We ran r2SCAN on an O atom (bonded to 1 In, 1 Ga and 1 Zn; 3.68 Å from the defect) at interstitial H (charge +1; as a hydroxyl; nearest metals Ga at 2.4 Å, In at 2.6 Å, Ga at 2.7 Å, Zn at 2.9 Å and Ga at 3.2 Å) in amorphous indium gallium zinc oxide with an atomic ratio of In:Ga:Zn = 1:3:2 (remark: not checked against measurements; a learned potential made the glass; without the cell's charged background, about 0.2 eV higher per unit of positive charge; with the core hole its sign may differ) and found that its initial-state O 1s binding-energy shift (relative to its element's mean in the defect-free film) is -0.29 eV and its initial-state O 1s binding-energy shift (relative to the same atom without the defect) is 0.09 eV.

We ran PBEsol on the band of the umbrella of CH3 bonded to Si (3 modes per cell) at the reacting site after the step Si-H* + SiMe3(NMe2) → Si-SiMe3* + HNMe2 on Si(100)-(2×1), with one H on each dimer atom (1.2 nm² cell) (remark: not checked against measurements; the product may have lower forms) and found that its infrared intensity (per cell, field normal to the surface) is 6.6 km/mol.

When an In atom (bonded to 6 O; 3.65 Å from the defect) at an O vacancy holding two H (charge 0; as two H on metals; the missing O was bonded to 3 In; nearest metals In at 1.8 Å, In at 2.3 Å, In at 2.4 Å, In at 3.1 Å and In at 3.3 Å) in indium zinc oxide (amorphous, 5 In per 1 Zn) is calculated with r2SCAN (remark: such values missed their lab check, which had only other elements; a learned potential made the glass), the quadrupole coupling C_Q of ¹¹⁵In is 196 MHz and the field-gradient asymmetry η is 0.63.

When vacancy-assisted yttrium migration in cubic rhodium aluminide (Pm-3m) (on Al's site, paired with a vacancy of Al) is calculated with r2SCAN, the Bader charge of Y (in the lowest state) is 1.56 e, the magnetic moment of Y (in the lowest state) is 0 μB, the relaxation volume (in the lowest state) is 7.2 Å³, the shortest Y-Rh distance (in the lowest state) is 2.64 Å and the shortest Y-Al distance (in the lowest state) is 3.03 Å.